DFT results

## theta-CuAl2 in I4/mcm, Ru on Cu's site
DFT-PBEsol results
remark: not checked against measurements
ΔEf at a hydrostatic volume change ΔV/V0 = -1.5%: 35 meV
ΔEf at a hydrostatic volume change ΔV/V0 = +1.5%: -32 meV
strain-induced change in formation energy, (001) biaxial strain of -2%: 82 meV
strain-induced change in formation energy, (001) biaxial strain of +2%: -76 meV
change in defect formation energy at -1% strain under uniaxial stress along [100]: 13 meV
change in defect formation energy at +1% strain under uniaxial stress along [100]: -12 meV